{"formula": "InBNP", "sg": "P3m1", "case": "(11-20) surface, 8.4 Å film", "xc": "PW91", "remark": "doubtful: it includes the strain energy of another functional's geometry", "E_surf [J m-2]": 0.67}
{"formula": "TaMoN", "sg": "P4/nmm, tetragonal", "case": "(100) facet, slab thickness = 7.7 Å", "xc": "SevenNet-0 (machine-learned potential)", "E_surf [J m-2]": 2.46}
{"formula": "rock salt lead sulfide", "sg": "Fm-3m, cubic", "case": "(001) facet, slab thickness = 5.9 Å", "xc": "PET-MAD-S 1.6 (machine-learned potential)", "E_surf [J m-2]": 0.13}
{"formula": "HfWO₄", "sg": "Cmmm, orthorhombic", "case": "(100) facet, slab thickness = 13.5 Å", "xc": "DFT-LDA", "remark": "doubtful: it includes the strain energy of another functional's geometry", "E_surf [J m-2]": 1.25}
{"formula": "molybdenum mononitride", "sg": "P6₃/mmc, hexagonal", "case": "(11-20) facet, slab thickness = 7.1 Å", "xc": "vdW-DF-cx", "remark": "doubtful: it includes the strain energy of another functional's geometry", "E_surf [J m-2]": 3.00}
{"formula": "monoclinic sodium hydroxide", "sg": "P2₁/m, monoclinic", "case": "(010) facet, slab thickness = 8.4 Å", "xc": "SevenNet-0 (machine-learned potential)", "remark": "doubtful", "E_surf [J m-2]": 0.41}
{"formula": "Ga2PAs", "sg": "Pmn21", "case": "(100) surface, 7.9 Å film", "xc": "PET-OMAD-S (machine-learned potential)", "E_surf [J m-2]": 0.67}
{"formula": "BSbO₄", "sg": "I-4, tetragonal", "case": "(100) facet, slab thickness = 7.2 Å", "xc": "DFT (PBEsol)", "E_surf [J m-2]": 1.14}
{"formula": "InVC₂", "sg": "P6₃mc, hexagonal", "case": "(10-10) facet, slab thickness = 5.9 Å", "xc": "optB88-vdW", "remark": "doubtful: it includes the strain energy of another functional's geometry", "E_surf [J m-2]": 1.60}
{"formula": "ZrGe₂SiO₈", "sg": "Cmmm, orthorhombic", "case": "(100) facet, slab thickness = 9.3 Å", "xc": "DFT (PBEsol)", "E_surf [J m-2]": 1.02}
{"formula": "Sr₂ZrTiO₆", "sg": "I4/m, tetragonal", "case": "(100) facet, slab thickness = 8.4 Å", "xc": "MACE-MPA-0 (machine-learned potential)", "E_surf [J m-2]": 0.95}
{"formula": "TaNbAl₆", "sg": "C2/m, monoclinic", "case": "(010) facet, slab thickness = 9.6 Å", "xc": "vdW-DF", "remark": "doubtful: it includes the strain energy of another functional's geometry", "E_surf [J m-2]": 1.91}
{"formula": "Ni₂GaBi", "sg": "Pmn2₁, orthorhombic", "case": "(100) facet, slab thickness = 4.0 Å", "xc": "SevenNet-0 (machine-learned potential)", "E_surf [J m-2]": 0.97}
{"formula": "C₂Si", "sg": "P3m1, trigonal", "case": "(11-20) facet, slab thickness = 8.8 Å", "xc": "r2SCAN meta-GGA", "E_surf [J m-2]": 2.32}
{"formula": "MoGe", "sg": "P6/mmm, hexagonal", "case": "(10-10) facet, slab thickness = 6.2 Å", "xc": "PET-MAD-S 1.6 (machine-learned potential)", "E_surf [J m-2]": 2.17}
{"formula": "Mn2B", "sg": "I4/mcm", "case": "(101) surface, 8.0 Å film", "xc": "DFT (PBE)", "remark": "doubtful", "E_surf [J m-2]": 3.53}
{"formula": "thenardite (sodium sulfate)", "case": "(001) facet, slab thickness = 9.4 Å", "xc": "DFT-LDA", "remark": "doubtful: it includes the strain energy of another functional's geometry", "E_surf [J m-2]": 0.49}
{"formula": "hcp Cd", "sg": "P63/mmc", "case": "(10-10) surface, 7.6 Å film", "xc": "DFT (PBEsol)", "E_surf [J m-2]": 0.51, "lab value": "Cd (phase not stated): mean surface energy 0.67 J/m² (573 K)"}
{"formula": "wurtzite GaN", "sg": "P63mc", "case": "(10-10) surface, 8.3 Å film", "xc": "DFT (PBE)", "remark": "doubtful: it includes the strain energy of another functional's geometry", "E_surf [J m-2]": 1.92}
{"formula": "bcc iron", "case": "(001) facet, slab thickness = 21.2 Å", "xc": "MEAM (force field)", "E_surf [J m-2]": 2.51, "lab value": "Fe (δ, Im-3m): mean surface energy 2.08 J/m² (at the melting point)"}
{"formula": "Co₂Cu", "sg": "P-3m1, trigonal", "case": "(11-20) facet, slab thickness = 3.7 Å", "xc": "DFT (PBEsol)", "E_surf [J m-2]": 2.54}
{"formula": "GaAl₂Sb₃", "sg": "P3m1, trigonal", "case": "(11-20) facet, slab thickness = 6.5 Å", "xc": "r2SCAN+rVV10", "remark": "doubtful: it includes the strain energy of another functional's geometry", "E_surf [J m-2]": 0.76}
{"formula": "alpha-SnS", "sg": "Pnma", "case": "(010) surface, 8.1 Å film", "xc": "DFT (PBEsol)", "remark": "doubtful: it includes the strain energy of another functional's geometry", "E_surf [J m-2]": 0.44}
{"formula": "TiMoSi₂", "sg": "P2₁/m, monoclinic", "case": "(100) facet, slab thickness = 9.7 Å", "xc": "optB88-vdW", "E_surf [J m-2]": 1.75}